Computed values

Formula	Case	Theory	Remark	Result
non-crystalline HfO2 with 6.7 surface OH groups per square nanometer	(cyclopentadienyl)tris(dimethylamido)hafnium adsorbed on a full inhibitor layer of 2,2,6,6-tetramethyl-3,5-heptanedione (enol) (bound by Hthd + OH* → C11H19O2* + H2O; 1.7 per nm²), cell footprint 1.19 nm²	r2SCAN+rVV10	not checked against measurements; one patch of a glass that a learned potential made	adsorption energy for molecular (undissociated) adsorption, negative if favorable -0.77 eV
isolated Na⁰–Hg⁰ atom pair	lowest electronic state found, head-on collision, vs. center-of-mass energy	scalar-relativistic MP2	not checked against measurements	closest-approach distance at 1000 eV 0.548 Å
Ba-substituted perovskite SrTiO3 (1 Ba on Sr sites per 4 formula units)	(001) film at -2% biaxial strain, space group Cmm2, pseudocubic axes a ≤ b	LDA	not checked against measurements; for one orientation of the dopants; omits the quantum motion that keeps real SrTiO3 non-polar; includes local shifts around the defects	avg. Ti polar shift ∥ a 0.000 Å; polar displacement parallel to b averaged over titanium sites 0.000 Å; average Ti polar off-centering along c 0.115 Å
amorphous indium gallium zinc oxide with an atomic ratio of In:Ga:Zn = 2:1:1	O atom (bonded to 2 In and 2 Zn; 3.79 Å from the defect) at interstitial H (charge -1; as H on metal; nearest metals In at 1.8 Å, Zn at 1.9 Å, Zn at 1.9 Å, Zn at 2.3 Å and Ga at 3.2 Å)	LAK on r2SCAN geometries	such values missed their lab check; a learned potential made the glass; usually not the lowest form at this charge	¹⁷O quadrupolar coupling constant C_Q 1.62 MHz